DFT results

ordered Ga0.6Al0.4P0.6As0.4 [R3m] ([0001]–[1-100] shear strain: +1.5%) was studied in PBEsol, where its theoretical smallest direct gap equals 1.216 eV.
VSn3S6Se2 [P2/m] was studied in LDA, where its density of states within about 0.4 eV of the Fermi level equals 0.371 states/eV per atom, its spin polarisation near the Fermi level equals 40.19 % and its largest spin moment on one atom equals 0.822 μB.
ordered Sc0.625Al0.375N [Pm] (Pm site ordering, fraction of unlike pairs = 33%) was studied in TPSS, where its theoretical smallest direct gap equals 0.486 eV.
Within PET-OMat-S (machine-learned potential), CuPt-type GaAs0.5Sb0.5 (-1.5% (0001) biaxial strain) is found to have a volume of 26.3 Å³/atom.
Within MACE-MPA-0 (machine-learned potential), Al3Ag [Pm-3m] is found to have a shear modulus (Hill average) of 11.09 GPa, a Young's modulus (Hill average) of 31.77 GPa, an elastic constant C11 of 112.0 GPa, an elastic constant C12 of 61.61 GPa, an elastic constant C44 of 5.93 GPa and a Poisson's ratio (Hill average) of 0.432.
Within PBE, MgHgB4C4 [P2/m] is found to have a volume of 12.6 Å³/atom.
Within PBEsol, ordered Hf0.25Ti0.75O2 [P-4m2] (+1% (100) biaxial strain) is found to have an energy relative to the unstrained cell of 2.042 meV/atom and a mean in-plane stress, positive in tension of 2.956 GPa.
Cd1 Pb1 S2 [P3m1] was studied in PBEsol, where its volume equals 29.1 Å³/atom.
Within PBEsol, S4 Ta1 Ti1 [P-6m2] (at a pressure of 0.5 GPa) is found to have a density of states within about 0.2 eV of the Fermi level of 0.531 states/eV per atom.
Ba1 Pd2 [Fd-3m] (same cell size and shape as CaPd2) was studied in r2SCAN (remark: without LO-TO splitting), where its highest zone-center phonon frequency equals 260 cm-1.
Within PET-OMat-S+D3(BJ) (machine-learned potential), MoSTe [R3m] is found to have a volume of 20.1 Å³/atom.
Within LDA (VWN), molybdenum mononitride (MoN) [P63/mmc] (+2% (0001) biaxial strain) is found to have a density of states within about 0.2 eV of the Fermi level of 0.429 states/eV per atom.
ordered Sn0.5Ge1.5SiN4 [Pm] was studied in PBEsol (remark: doubtful), where its hole mass (harmonic mean over directions) equals 1.647 m_e.
An isolated sheet of Bi1 Sb1 Sn1 Te4 was studied in HSEsol, where its theoretical band gap equals 0.93 eV.
An isolated sheet of ordered InSe0.5S0.5 (+1% in-plane uniaxial strain perpendicular to the shortest lattice vector) was studied in PBEsol+D3, where its mean electron effective mass equals 0.20 m_e.
Ag2 Al1 As1 Ir2 [P4mm] was studied in LAK, where its theoretical band gap equals 0.00 eV.